Task: estimate the r2SCAN meta-GGA result for the (010) surface of VMnB3 (Cmcm).
Answer: work function 3.53 eV

Q: What does r2SCAN meta-GGA give for tetragonal Fe6SnSi (P4/mmm)?
A: The theoretical density is 7.91 g/cm^3, the energy relative to the most stable decomposition products is 95 meV/atom, the cohesive energy per atom is 4.52 eV per atom and the DOS(E_F) is 0.64 per eV per atom.

Q: What does r2SCAN+U give for triclinic Y7GaCr8Te8O48 (P-1)?
A: The incompressibility is 163 GPa.

Task: estimate the r2SCAN meta-GGA result for tetragonal ThMo2Si2C (P4/mmm).
Answer: incompressibility 199 GPa

Q: What does r2SCAN meta-GGA give for orthorhombic Mn2Co3Ga (Immm)?
A: The theoretical density is 8.62 g/cm^3, the energy relative to the most stable decomposition products is 30 meV/atom, the cohesive energy per atom is 4.10 eV per atom and the DOS(E_F) is 0.80 per eV per atom.

Task: estimate the r2SCAN+U result for orthorhombic Y4Mo4O11 (Pbam).
Answer: incompressibility 136 GPa

Q: What does r2SCAN+rVV10 give for monoclinic C6O3N6 (P21)?
A: The modulus of rigidity is 4 GPa and the modulus of elasticity in tension is 10 GPa.

Task: estimate the r2SCANh result for cubic SnSi26C27 (F-43m).
Answer: formation energy from the elements -0.26 eV per atom

Q: What does r2SCAN meta-GGA give for monoclinic Ca3Si2P4 (P21/c)?
A: The cell volume per atom is 21.9 Å3/atom.

Q: What does r2SCAN meta-GGA give for hexagonal Cr3AlC2 (P-6m2)?
A: The incompressibility is 150 GPa.

Task: estimate the r2SCAN meta-GGA result for orthorhombic NaSr2O (Cmme).
Answer: incompressibility 13 GPa

Task: estimate the r2SCAN meta-GGA result for hexagonal TiMn6Sn6 (P6/mmm).
Answer: formation energy from the elements -0.06 eV per atom